An arsenic-on-aluminum substitution in alpha-titanium aluminium carbide 312 (1/8 substitution) was studied in HSE06, where its substitution energy equals -0.81 eV. Within HSE06, Mg5ZnGa6 in Immm is found to have a calculated band gap of 0.00 eV. Within r²SCAN+D3(BJ), a two-dimensional crystal of Mo₃VSe₇Te in Cm (2 ML) is found to have a density of states within about 0.2 eV of the Fermi level of 0.445 states/eV per atom. Within PBEsol, Sr5Ga2 in C2/c is found to have a volume of 38.7 Å³ per atom. A germanium-on-aluminum substitution (next to 6 Al and 6 Rh) in Rh₂Al₅ in P6₃/mmc (1/20 substitution) was studied in r2SCAN, where its lattice constant a equals 7.908 Å, its lattice constant c equals 7.825 Å, its mean distance from the doped site to its 12 nearest neighbours equals 2.665 Å and its change in volume per atom equals 0.105 %. The (11-20) surface of BeZn3Se4 in R3m (7.8 Å film) was studied in HSE06, where its ionization potential equals 6.41 eV. Within PET-OMat-S (machine-learned potential), the Co₂Sb₃ (10-11) surface in R-3c (10.5 Å thick film) is found to have a surface energy of 1.00 J/m². Within r²SCAN+D3(BJ)-ATM, a two-dimensional crystal of cadmium diiodide (CdI₂) in R-3m (1L) is found to have a mean electron mass of 0.47 electron masses.